DFT results

With r2SCAN, we obtain for GaIn3As3Sb [R3m] a lattice constant a of 4.326 Å and a lattice constant c of 42.33 Å.

With r²SCAN+rVV10, we obtain for 1T-niobium(IV) selenide a lattice constant a of 3.488 Å and a lattice constant c of 6.271 Å. As measured, NbSe2 (P-3m1) has a = 3.53, c = 6.29 Å (1T).